Within transition-state theory on r2SCAN+rVV10, the reaction [C2H5O]* + MoOCl4 → Cl* + [C2H5O]MoOCl3 at a full inhibitor layer of ethanol (bound by EtOH + OH* → C2H5O* + H2O; 3.4 per nm²) on amorphous SiO2 with 4.1 OH per nm² (1.45 nm² cell, gas at 10 Pa) (remark: not checked against measurements; an unconfirmed saddle; one patch of a glass that a learned potential made; the slab has a lower form; with estimated vibrations) is found to have an Arrhenius activation energy at 400 °C, relative to the adsorbed state of 1.01 eV, a log10 of the first-order pre-exponential factor for reaction of the adsorbed species in s⁻¹ at 400 °C of 11.7, a log k (base 10, k in s⁻¹) for the surface reaction from the adsorbed state at 400 °C of 4.1, a log10(k_−1/s⁻¹) for the reverse step at 400 °C of 5.7 and a log10 of the reaction probability at 400 °C of -8.7.